Calculated properties

## TlHgIrCl6 (P312)
r²SCAN+rVV10 results
band centre from the valence band top (filled shells, Ir 5d): -2.37 eV
electrons per atom (filled shells, Cl 3p): 5.4
band centre from the valence band top (filled shells, Cl 3p): -3.18 eV

## CaMo2O5(SeO3)2 (P-1)
r²SCAN+rVV10 results
field gradient Vzz (Ca): 2.13 ×10²¹ V/m²
field gradient's asymmetry (Ca): 0.94
quadrupole coupling size (Ca): 2.10 MHz
highest NQR line (Ca): 0.406 MHz

## Ba3Ga2As4 (C2/m)
r²SCAN+rVV10 results
shear modulus: 18.6 GPa
Young's modulus: 47.6 GPa
Poisson ratio: 0.28
density: 5.41 g/cm³
hydrostatic bulk modulus: 34.9 GPa
universal anisotropy index: 0.78

## Hg2InBr (Cmcm)
r²SCAN+rVV10 results
mean Bader charge (Hg): -0.03 e
mean Bader charge (In): 0.73 e
mean Bader charge (Br): -0.67 e